SiH3SiH2SiH2 on Si-terminated CoSi2(111) with 1.8 preadsorbed PF3 per nm², 1.12 nm² of surface per periodic cell | rev-vdW-DF2 | shortest bond from adsorbate Si to surface Co: 2.27 Å | shortest bond from adsorbate Si to surface Si: 2.49 Å | shortest bond from adsorbate H to surface Si: 1.75 Å | longest Si-H bond length within the adsorbate: 1.66 Å | longest Si-Si bond length within the adsorbate: 2.36 Å
adsorbed SiH4 on CoSi(100) (mixed Co/Si termination, CO precoverage 3.4 nm⁻²), 1.17 nm² of surface per periodic cell | rev-vdW-DF2 (remark: it may split as it lands) | shortest bond from adsorbate Si to surface Co: 2.23 Å | shortest bond from adsorbate Si to surface Si: 2.53 Å | shortest bond from adsorbate H to surface Co: 1.52 Å | shortest bond from adsorbate H to surface Si: 1.78 Å | longest Si-H bond length within the adsorbate: 1.81 Å